Simulation summary

Q: What does PBEsol+SOC give for Ce<sub>Ba</sub> in cubic perovskite BaMoO<sub>3</sub> in #221 (x_Ce = 25%) (remark: doubtful)?
A: The total spin magnetic moment of the cell is 1.067 Bohr magnetons.